Computed values

compound; system; method; remark; result
low-density a-InGaZnO4 (ρ = 5.53 g/cm³); "Zn atom (bonded to 4 O; 2.83 Å from the defect) at interstitial H (charge +1; as a hydroxyl; nearest metals In at 2.5 Å, Zn at 2.6 Å, Zn at 2.8 Å, Ga at 2.9 Å and Zn at 3.2 Å)"; HSE06 on r²SCAN geometries; "such values missed their lab check; a learned potential made the glass"; ⁶⁷Zn quadrupole coupling C_Q (eQV_zz/h) -20.5 MHz
amorphous In-Zn oxide (In:Zn = 1:2); Zn atom (bonded to 4 O at 1.85 to 2.05 Å), defect-free, quenched sample 2; DFT (r2SCAN); "such values missed their lab check; a learned potential made the glass"; "⁶⁷Zn quadrupole coupling C_Q (eQV_zz/h) -28.9 MHz; η (EFG) 0.79"
a-InGaZnO (In:Ga:Zn = 3:1:2); Zn atom (bonded to 4 O at 1.94 to 2.04 Å), undefected host, quenched structure no. 4; HSE06 on r²SCAN geometries; "such values missed their lab check; a learned potential made the glass"; ⁶⁷Zn quadrupole coupling C_Q (eQV_zz/h) 15.1 MHz
a-InGaZnO (In:Ga:Zn = 5:1:3); "Zn atom (bonded to 4 O; to 5 O without the defect; 3.63 Å from the defect) at interstitial H (charge -1; as a hydroxyl; nearest metals Zn at 2.6 Å, In at 2.6 Å, Zn at 3.0 Å, In at 3.0 Å and In at 3.2 Å)"; DFT (r2SCAN); "such values missed their lab check; a learned potential made the glass; it may ionize in a larger cell; metals trap two of the electrons, and in HSE06 such forms are almost never as stable as charge +1; includes a lasting rearrangement of the glass"; "⁶⁷Zn quadrupole coupling C_Q (eQV_zz/h) 28.8 MHz; η (EFG) 0.32"